DFT results

CCSD(T)//ωB97X-D3(BJ) run on dissociative electron attachment to gas-phase WHCl3 yielding Cl⁻ and WHCl2 (remark: not checked against measurements) finished: reaction threshold energy from thermochemistry at 0 K = 0.70 eV
CCSD(T)//ωB97X-D3(BJ) run on process C2H5(g) + e⁻ → CH3CH⁺(g, rearranged) + H(g) + 2e⁻, parent molecule: ethyl radical (remark: not checked against measurements) finished: reaction threshold energy from thermochemistry at 0 K = 11.96 eV